Calculated properties

Task: estimate the RPBE-D3//r2SCAN+rVV10 result for W(NtBu)2(NMe2)2 adsorbed on β-Si3N4(0001) with 6.0 OH and 6.0 NH per nm² (coverage 0.67 per nm², intact) (remark: not checked against measurements; the surface is metastable, as it has a lower form).
Answer: Ead (negative values indicate attraction to the surface) -0.99 eV

Task: estimate the RPBE-D3//r2SCAN+rVV10 result for Pt(MeCp)Me3 adsorbed on Si(100)-(2×1), with one OH and one H on each dimer, and every OH on the same side of the row (molecular adsorption, coverage 0.85 nm⁻²) (remark: not checked against measurements).
Answer: Ead (negative values indicate attraction to the surface) -0.62 eV